r2SCAN+rVV10 run on NaCl-type BaSe finished: c33 = 95.4 GPa, c44 = 16.0 GPa, c66 = 16.0 GPa